First-principles data

Compound	Space group	System	Theory	Remark	γ$_{surf}$ [J m⁻²]
BaAu$_3$Si(11-20) surface	No. 160	6.8 Å thick	LDA	doubtful: it includes the strain energy of another functional's geometry	1.29
NbVMo$_2$B$_4$(010) surface	No. 38	4.7 Å thick	MACE-MPA-0 (machine-learned potential)	-	3.36
W$_5$RuPt$_4$(110) surface	No. 123	7.7 Å thick	PBEsol	-	3.10
BiInO3	Pnma	(001) surface, 11.2 Å film	LDA	doubtful: it includes the strain energy of another functional's geometry	1.12
ordered In$_{0.75}$Al$_{0.25}$As$_{0.5}$Sb$_{0.5}$(11-20) surface	No. 156	10.9 Å thick	HSE06	doubtful: it includes the strain energy of another functional's geometry	0.32
SrCo2Ga5	Immm	(100) surface, 5.9 Å film	MACE-MPA-0 (machine-learned potential)	-	1.00
SrRhBi(100) surface	No. 11	10.9 Å thick	PET-MAD-S 1.6 (machine-learned potential)	-	0.52
CaY$_2$Ru(110) surface	No. 123	9.6 Å thick	HSE06	doubtful: it includes the strain energy of another functional's geometry	0.99
CuAl$_5$(101) surface	No. 123	10.9 Å thick	PBEsol	-	1.19
Ti$_2$VC$_3$(100) surface	No. 139	4.5 Å thick	HSE06	doubtful: it includes the strain energy of another functional's geometry	3.89
Ag3Zn4Al4	P-1	(100) surface, 14.1 Å film	HSEsol	doubtful: it includes the strain energy of another functional's geometry	1.14
Ta$_6$Nb$_5$(001) surface	No. 12	6.2 Å thick	PET-OMAD-S (machine-learned potential)	-	2.73
Ca2AgCu2	C2/c	(010) surface, 11.1 Å film	HISS	doubtful: it includes the strain energy of another functional's geometry	0.76
Y4AsTe3	I4/mmm	(100) surface, 15.0 Å film	PBEsol	-	0.47
SrGa$_5$(11-20) surface	No. 191	11.4 Å thick	HSEsol	doubtful: it includes the strain energy of another functional's geometry	0.74
hexagonal Ti$_3$Sn(10-10) surface	-	10.1 Å thick	BEEF-vdW	doubtful: it includes the strain energy of another functional's geometry	1.59
Pd$_2$Ag$_7$(10-10) surface	No. 162	12.8 Å thick	GAM	doubtful: it includes the strain energy of another functional's geometry	0.86
TaNb6Mo2	C2/m	(001) surface, 9.2 Å film	PBEsol	-	2.69
IrGa$_2$(10-10) surface	No. 189	12.3 Å thick	PBEsol	-	1.48
ordered Cd$_{0.2}$Zn$_{0.8}$Te(100) surface	No. 82	19.4 Å thick	PBEsol	-	0.59
tetragonal FH$_{2}$K$_{2}$Rb	I4/mmm	(001) slab, 8.4 Å film	PBEsol	-	0.16
IrNiSn$_4$(101) surface	No. 123	14.5 Å thick	HSE06	doubtful: it includes the strain energy of another functional's geometry	0.77
ZrPd2Cu	Pmmn	(100) surface, 9.1 Å film	MACE-MPA-0 (machine-learned potential)	-	1.44
TiTaIr2	P4/mmm	(110) surface, 8.2 Å film	HISS	doubtful: it includes the strain energy of another functional's geometry	3.18
HfNbAg(100) surface	No. 129	6.8 Å thick	r2SCAN	-	2.11
AuO	I41/a	(110) surface, 4.8 Å film	PBEsol	-	0.82
YMnAu$_4$(110) surface	No. 123	5.0 Å thick	MACE-MPA-0 (machine-learned potential)	-	0.74
TaWMo2C4	P3m1	(11-20) surface, 4.4 Å film	r2SCAN	-	3.51
Ba2CaMoO6	C2/m	(010) surface, 11.7 Å film	SevenNet-l3i5 (machine-learned potential)	-	0.82
FrGaP(100) surface	No. 71	7.7 Å thick	PBEsol	-	0.67
PdTeI(001) surface	No. 131	11.2 Å thick	HSE06	doubtful: it includes the strain energy of another functional's geometry	0.08
Cs$_2$ThCl$_6$(111) surface	No. 225	12.3 Å thick	HSE06	-	0.03